Sc6Te2Se [C2/m] by r²SCAN+SOC (remark: doubtful: it includes the strain energy of another functional's geometry) → enthalpy of formation -1.02 eV atom⁻¹